Simulation summary

[r2SCAN + spin-orbit coupling] K2Mg5Sn3 (space group I4/mmm) (remark: The undoped crystal's own electrons and holes change the coefficient by 10 μV/K or more up to 10²¹ per cm³ at 300 K, up to 10²¹ at 600 K and up to 10²¹ at 900 K, and the second set's often at heavier doping and lower temperature too. Those values, of which some even have their sign reversed, hang on the overlap, and on giving electrons and holes the same relaxation time. r2SCAN can close a real gap. HSE06 gives these bands no gap): undoped Seebeck coefficient (300 K) = 0 μV/K
[r2SCAN+rVV10] bilayer Mn2NiSe4 (remark: the normal stiffness and gap between the layers' outermost nuclei missed their lab checks): normal stiffness = 50.8 GPa/nm
[HSE06 + spin-orbit coupling] CaAgAlF6 (space group P-31c), holes (remark: The holes are so heavy that they may hop rather than move in bands, which the calculation assumes): highest power factor over relaxation time (300 K) = 15 ×10¹⁰ W/(m K² s)
[r2SCAN with HSE06 band edges] alpha-AlCaF5, silicon substituting for aluminum, in the growth limit that most favours this defect: formation energy with Fermi level at valence band top (charge +1) = -5.21 eV, formation energy with Fermi level at valence band top (charge 0) = 3.24 eV, formation energy with Fermi level at valence band top (charge -1) = 10.64 eV
[r2SCAN + spin-orbit coupling] NiRh2Pt6 (space group C2/m): orbital moments (spins along [−0.10 0 1], Ni) = 0.017 μB, orbital moments (spins along [−0.10 0 1], Rh) = 0.037 μB, orbital moments (spins along [1 0 0.42], Ni) = 0.003 μB, orbital moments (spins along [1 0 0.42], Rh) = 0.015 μB
[r2SCAN + spin-orbit coupling] V2Co3Ni3 (space group Pmmm): magnetic anisotropy constant = 0.098 MJ/m³, magnetic anisotropy energy = 0.011 meV per magnetic atom
[r2SCAN+U] AgMo(SO4)2 (space group C2/m): energy above hull = 0.0 meV/atom
[r2SCAN + spin-orbit coupling] LaCo6Sn4 (space group P-6m2): orbital moments (spins along c, La) = -0.020 μB, orbital moments (spins along a, La) = -0.015 μB
[HSE06] Al3Mo (space group C2/m, monoclinic), Mo 3d5/2 core electrons: binding energy from the Fermi level = 226.09 eV
[r2SCAN with HSE06 band edges] Ta3NaO8 (space group Ibam, orthorhombic), antisite sodium on the tantalum sublattice, 8j, frac. coords. 0.24 0.26 0: unpaired electrons (charge +4) = 2
[r2SCAN + spin-orbit coupling] BaMn(PO4)2 (space group P-3): magnetic anisotropy constant = 0.020 MJ/m³, magnetic anisotropy energy = 0.019 meV per magnetic atom
[r2SCAN] RhFeSc2 (space group P4/mmm, tetragonal): Curie temperature = 877 K, mean field temperature = 1130 K, Curie Weiss temperature = 1130 K, magnon bandwidth = 647 meV, spin wave stiffness = 1620 meV Å², exchange stiffness = 15 pJ/m
[r2SCAN] RuY3La (space group P-1, triclinic): net moment = 0.00 μB/atom
[HSE06] SnAl4Se7 (space group Pc, monoclinic), aluminum vacancy defect, position 2a, x/a = 0.5, y/b = 0.07, z/c = 0.0 (remark: further charges may be stable): transition level above valence band (+3/+1) = 0.34 eV, transition level below conduction band (+3/+1) = 2.87 eV, transition level above valence band (+1/-1) = 0.71 eV, transition level below conduction band (+1/-1) = 2.50 eV
[HSE06 + spin-orbit coupling] LaF3 (space group P-3c1, trigonal), conduction electrons (remark: The electrons are so heavy that they may hop rather than move in bands, which the calculation assumes): Seebeck coefficient at 900 K (doping 1e+18 per cm³) = -924 μV/K, Seebeck coefficient at 900 K (doping 1e+19 per cm³) = -725 μV/K, Seebeck coefficient at 900 K (doping 1e+20 per cm³) = -527 μV/K, Seebeck coefficient at 900 K (doping 1e+21 per cm³) = -328 μV/K
[r2SCAN + spin-orbit coupling] Fe2SrAs2 (space group I4/mmm, tetragonal): magnetic anisotropy constant = 0.33 MJ/m³, magnetic anisotropy energy = 0.10 meV per magnetic atom
[r2SCAN+rVV10 shifted to the HSE06 gap] HgCs2SeBr6 (space group I4/mmm, tetragonal): direct absorption at 589 nm = 14 per μm
[r2SCAN] Au3Ca5 (space group P6_3/mcm, hexagonal): field gradient Vzz (Au) = 7.71 ×10²¹ V/m², field gradient's asymmetry (Au) = 0.19, quadrupole coupling size (Au) = 102 MHz, highest NQR line (Au) = 51.3 MHz
[HSE06] skutterudite IrP3, nitrogen substituting for phosphorus: transition level above valence band (0/-1) = 0.19 eV, transition level below conduction band (0/-1) = 0.53 eV, transition level above valence band (-1/-2) = 0.47 eV, transition level below conduction band (-1/-2) = 0.25 eV
[r2SCAN with HSE06 band edges] ZnSb2O6 (space group P42/mnm), N on O's site, site 4f at 0.31 0.31 0: unpaired electrons (charge +1) = 2
[r2SCAN] CuIrBa2 (space group Amm2, orthorhombic), 193Ir Mössbauer resonance: quadrupole splitting (Ir) = -3.80 mm/s, field gradient Vzz (Ir) = -23.3 ×10²¹ V/m², field gradient's asymmetry (Ir) = 0.60
[r2SCAN] kuksite (Pb3Zn3TeO14P2): rms displacement at 298 K (Pb, c) = 0.107 Å, rms displacement at 298 K (Pb, perpendicular to c) = 0.111 Å, rms displacement at 298 K (Zn, c) = 0.082 Å, rms displacement at 298 K (Zn, perpendicular to c) = 0.094 Å, rms displacement at 298 K (P, c) = 0.079 Å, rms displacement at 298 K (P, perpendicular to c) = 0.085 Å
[r2SCAN] IrVTa2 (space group P4_2/mmc, tetragonal): field gradient Vzz (Ir) = 8.13 ×10²¹ V/m², field gradient's asymmetry (Ir) = 0.31, quadrupole coupling size (Ir) = 160 MHz, highest NQR line (Ir) = 81.5 MHz
[r2SCAN] B19 IrW: field gradient Vzz (Ir) = -7.70 ×10²¹ V/m², field gradient's asymmetry (Ir) = 0.63, quadrupole coupling size (Ir) = 152 MHz, highest NQR line (Ir) = 80.9 MHz